| formula | space group | system | functional | remark | result |
|---|---|---|---|---|---|
| Ga7AlAs8 | F-43m | Ca on Al's site, an ordered alloy | DD-RSH-CAM | this charge state isn't settled | distance from the Ca atom to its nearest neighbour, As (charge +1) 2.74 Å; displacement of the Ca atom from the lattice site (charge +1) 0.82 Å; distance from the Ca atom to its nearest neighbour, As (charge 0) 2.72 Å; displacement of the Ca atom from the lattice site (charge 0) 0.57 Å; distance from the Ca atom to its nearest neighbour, As (charge -1) 2.71 Å; displacement of the Ca atom from the lattice site (charge -1) 0.09 Å |
| α-cristobalite SiO2(101) at a hydroxyl coverage of 4.9 nm⁻² (one OH per silanol Si) | - | reaction O-Si(SiCl3)Cl2* + H2O + NH3 → O-Si(SiCl3)Cl(OH)* + NH3·HCl (co-reactant's ligand exchange; following O-H* + Si2Cl6 → O-Si(SiCl3)Cl2* + HCl; the grafted Si is bonded to one O of the surface; SiCl3 = trichlorosilyl), slab area 1.63 nm² per cell | transition-state theory on r2SCAN+rVV10 | this method missed its lab check on barriers; the products lie above the transition state | log10 of the rate constant of crossing the barrier in s⁻¹ (from the adsorbed state, 100 °C) 9.8; log10 of the rate constant of crossing the barrier in s⁻¹ (from the adsorbed state, 200 °C) 10.3; log10 of the rate constant of crossing the barrier in s⁻¹ (from the adsorbed state, 300 °C) 10.7; log10 of the rate constant of crossing the barrier in s⁻¹ (from the adsorbed state, 400 °C) 10.9 |
| the reaction H2O* + O* → 2 OH* on Al-terminated Ni2Al3(10-11) | - | - | RPBE//rev-vdW-DF2 | - | activation barrier from the separately adsorbed reactants 0.17 eV |
| amorphous In-Ga-Zn-O (In:Ga:Zn = 1:2:1) | - | O atom (bonded to 2 Ga and 1 Zn; to 2 Ga without the defect; 3.16 Å from the defect) at interstitial H (charge -1; as H on metal; nearest metals Ga at 1.5 Å, Zn at 2.3 Å, Ga at 3.1 Å, Ga at 3.2 Å and Ga at 3.2 Å) | r2SCAN | not checked against measurements; a learned potential made the glass; usually not the lowest form at this charge; without the cell's charged background, about 0.2 eV higher per unit of positive charge; with the core hole its sign may differ | initial-state O 1s binding-energy shift (relative to its element's mean in the defect-free film) -0.28 eV; initial-state O 1s binding-energy shift (relative to the same atom without the defect) 0.64 eV |
| conversion of adsorbed HCHO to adsorbed HCO plus adsorbed hydrogen on Ru(0001) covered beforehand by 2.9 TMM per nm² | - | 1.02 nm² cell, tmm: trimethylenemethane | RPBE//rev-vdW-DF2 | the reactant is unbound in this method, so this means little | activation barrier from the adsorbed reactant 0.21 eV |
| a single S adatom on bare InP(110) | - | - | PBEsol | the same calculation in r2SCAN+rVV10 missed its lab check on barriers; probably depends on the cell's size | hopping diffusion barrier in the second easiest direction 0.801 eV |
| ZnO (zinc oxide) | - | Cu(Zn)–V(O), total magnetic moment 1 μB for q = +2 and 0 μB for q = +1 | HISS + one-dimensional multiphonon theory with HSE06 coupling | such values missed their lab check badly, and real capture can be far faster | direct multiphonon capture cross-section at 300 K (electron capture at charge +2) 2.6e-14 cm² |
| anatase titanium dioxide | - | Cu(Ti) defect, total magnetic moment 2 μB for q = -1 and 1 μB for q = -2 | r2SCAN | the host also self-traps holes; such energies were too low in their lab check | vertical emission energy if radiative (hole capture at charge -2) 0.48 eV; vertical photoionization energy (hole release from charge -1) 2.20 eV |
| elementary step CH3CH2I* → CH2CH2I* + H* on EtCp-covered Ir(111) (1.9 EtCp nm⁻²) | - | cell cross-section 1.61 nm^2 | optB88-vdW//rev-vdW-DF2 | the same calculation in rev-vdW-DF2 missed its lab check on clean surfaces' barriers; the clean surface's cell may differ in width; further bonds break past the saddle | energy of the transition state less that on the clean surface, both relative to the gas 0.25 eV |
| amorphous In-Ga-Zn oxide (In:Ga:Zn = 3:1:2) | - | O atom (of a hydroxyl; neighbours Zn at 2.11 Å (which has 4 O), In at 2.17 Å (5 O), In at 2.34 Å (6 O); H at 0.980 Å; 0.98 Å from the defect) at interstitial H (charge +1; as a hydroxyl; nearest metals Zn at 2.4 Å, In at 2.5 Å, Zn at 2.7 Å, In at 2.8 Å and Ga at 2.8 Å), 1 eV broadening, energy scale calibrated to ZnO's measured peak | LAK with a full core hole on r2SCAN geometries | not checked against measurements; a learned potential made the glass | peak cross-section of the O K-edge absorption (1st of 2 peaks) 1.61 Mb; peak cross-section of the O K-edge absorption (2nd of 2 peaks) 1.31 Mb |
| HfSiO4 | I41/amd | Er on Si's site | G0W0@r2SCAN + r2SCAN relaxation energies | the carriers may be the host's own; a charge may not be stable; the host's gap may be too narrow; the carriers probably lie mostly on the host's atoms; not converged with the cell's size; not checked against measurements; 4f levels left out | transition level above valence band (+3/+2) 0.81 eV |
| amorphous In-Ga-Zn-O (In:Ga:Zn = 2:1:2) | - | In atom (bonded to 4 O and 1 H; to 5 O without the defect; 1.89 Å from the defect) at interstitial H (charge -1; as H on metal; nearest metals Zn at 1.6 Å, In at 1.9 Å, Ga at 3.4 Å, Zn at 3.5 Å and Zn at 3.5 Å) | LAK on r2SCAN geometries | such values missed their lab check, which had only other elements; a learned potential made the glass; usually not the lowest form at this charge | quadrupole coupling C_Q of ¹¹⁵In -206 MHz |
| gaseous SiCl2(AsH3) | - | name: (arsine)dichlorosilicon | binary-encounter-Bethe (BEB) theory on G0W0 levels//ωB97X-D3(BJ) | not checked against measurements | electron energy at the peak of the ionization cross section 60 eV |
| indium gallium oxide (amorphous, 1 In per 1 Ga) | - | O atom (neighbours Ga at 1.95 Å (which has 6 O), Ga at 2.00 Å (5 O), Ga at 2.02 Å (5 O), In at 2.33 Å (6 O)), quenched sample no. 5, free of defects, convolved with a 1 eV broadening function, energies calibrated on the observed peak of ZnO | LAK with a full core hole on r2SCAN geometries | not checked against measurements; a learned potential made the glass | peak cross-section of the O K-edge absorption (1st of 3 peaks) 1.18 Mb; peak cross-section of the O K-edge absorption (2nd of 3 peaks) 0.72 Mb; peak cross-section of the O K-edge absorption (3rd of 3 peaks) 0.91 Mb |
| gaseous GeMe3(NC4H8) | - | name: trimethyl(pyrrolidino)germane | binary-encounter-Bethe (BEB) theory on G0W0 levels//ωB97X-D3(BJ) | not checked against measurements | total electron-impact ionization cross section at 10 eV 0.348 Å²; total electron-impact ionization cross section at 12 eV 1.18 Å²; total electron-impact ionization cross section at 15 eV 4.01 Å²; total electron-impact ionization cross section at 20 eV 10.3 Å²; total electron-impact ionization cross section at 30 eV 19.1 Å²; total electron-impact ionization cross section at 50 eV 26.0 Å² |
| Al(N(CH3)2)3 adsorbed on Al-terminated RuAl(100) precovered with 1.9 acac per nm² | - | 1.61 nm² cell, acac: acetylacetonate | RPBE//rev-vdW-DF2 | the same calculation in rev-vdW-DF2 missed its lab check on clean surfaces | adsorption energy (negative if bound) 0.49 eV; change in adsorption energy from the clean surface (positive if weaker) 1.64 eV |